Rh3CuGa4(100) surface in I4/mmm, 8.0 Å film; DFT (r2SCAN); DOS near E_F (about ±0.2 eV) 0.345 states/eV per atom